First-principles data

At the mBEEF level, AlGa₂ScN₄ (Cmmm) (+3% biaxial strain in the (010) plane) shows an energy relative to the unstrained cell of 18.12 meV/atom and a mean in-plane stress, positive in tension of 8.079 GPa.

According to AM05, MgCaO₂ (Pmmn) (+0.8% biaxial strain in the (001) plane) has a calculated band gap of 4.06 eV.

At the r²SCAN level, AlCuBe₂Te₄ (I4̄2m) (at 1.5 GPa) shows a lattice constant a of 5.790 Å, a lattice constant c of 11.65 Å, a density of 5.266 g/cm³, a mean distance to the nearest neighbour of 2.485 Å, a shortest distance from Te to its first shell of neighbours of 2.457 Å and a longest distance from Te to its first shell of neighbours of 2.602 Å.

At the EAM (force field) level, TiPtAl2 (P4/mmm) (remark: doubtful: it relaxed to a cell whose proportions differ from the given one's by over 8%; without LO-TO splitting) shows a highest zone-center phonon frequency of 302 cm-1.

At the DD-PBE0 level, Ra4S3O (C2/m) shows a calculated band gap of 3.39 eV.

According to PBEsol, PdSrF₆ (Fm3̄m) has a lowest optical phonon at the zone centre (negative if imaginary) of -38.46 cm⁻¹, a mean electronic relative permittivity of 2.272, a long-wavelength refractive index (mean over directions) of 1.507 and a birefringence (extraordinary less ordinary index) of 0.000.

According to HSE06, Y₂LaNC₂ (P3̄m1) (-1% biaxial strain in the (0001) plane) has a lowest optical phonon at the zone centre (negative if imaginary) of 101.3 cm⁻¹.

According to r²SCAN+SOC, Al₆Ti (C2/m) has a volume of 16.2 Å³/atom.